The reaction H2O(g) → OH* + H* (dissociative adsorption; OH goes to the Sn atom and H to the Ge atom) at the two atoms of one dimer (bare Ge and bare Sn) on otherwise H-terminated Ge(001)-(2×1) (A = 2.56 nm² per surface cell) was studied in transition-state theory on rev-vdW-DF2//r²SCAN+rVV10 (remark: r2SCAN+rVV10 missed its lab check on barriers), where its log10(rate/s⁻¹) per free site from the gas at 1 Torr, 300 °C equals -1.9, its log10(rate/s⁻¹) per free site from the gas at 1 Torr, 400 °C equals -1.3, its log10(rate/s⁻¹) per free site from the gas at 1 Torr, 500 °C equals -0.8, its log10 of the rate coefficient in s⁻¹ for crossing the barrier out of the adsorbed state at 300 °C equals 4.1, its log10 of the rate coefficient in s⁻¹ for crossing the barrier out of the adsorbed state at 400 °C equals 5.3 and its log10 of the rate coefficient in s⁻¹ for crossing the barrier out of the adsorbed state at 500 °C equals 6.1. Within transition-state theory on r²SCAN+rVV10, the reaction O-H* + ZnEt2 → O-ZnEt* + C2H6 (first ligand exchange) on OH-terminated amorphous HfO2 (6.7 OH/nm²) (A = 1.19 nm² per surface cell) (remark: this method missed its lab check on barriers; one patch of a glass that a learned potential made) is found to have a log10(rate/s⁻¹) per free site from the gas at 1 Torr, 300 °C of 4.2, a log10(rate/s⁻¹) per free site from the gas at 1 Torr, 400 °C of 3.6, a log10 of the rate coefficient in s⁻¹ for crossing the barrier out of the adsorbed state at 100 °C of 5.6, a log10 of the rate coefficient in s⁻¹ for crossing the barrier out of the adsorbed state at 200 °C of 7.1, a log10 of the rate coefficient in s⁻¹ for crossing the barrier out of the adsorbed state at 300 °C of 8.1 and a log10 of the rate coefficient in s⁻¹ for crossing the barrier out of the adsorbed state at 400 °C of 8.7.